{"compound": "ferroelectric o-phase (Pca21) Hf0.5Zr0.5O2 (001) layer between two grounded N-terminated TiN (111) contacts", "system": "8 cation planes thick, ordered alloy, rock-salt TiN strained to fit the film, abrupt single-domain model, polarization counted from cubic fluorite, with 1/2 O added and 1/2 H added for each outermost cation at its top interface", "method": "r2SCAN+rVV10", "remark": "not checked against measurements; an electrode reconstructed; such voltages were far off in lab checks, mostly with the wrong sign", "built-in voltage V_bi (top minus bottom electron barrier, D = 0) [V]": -0.37}
{"compound": "short-circuited W(110)/ZrO2(001)/W(110) capacitor with a polar Pca2_1 film", "system": "8 cation planes thick, bcc W strained to fit the film, abrupt single-domain model, polarization counted from cubic fluorite, with 1/2 O added for each outermost cation at its top interface", "method": "PBEsol on r2SCAN+rVV10 geometries", "remark": "not checked against measurements; such voltages were far off in lab checks, mostly with the wrong sign", "built-in voltage V_bi (top minus bottom electron barrier, D = 0) [V]": -0.31}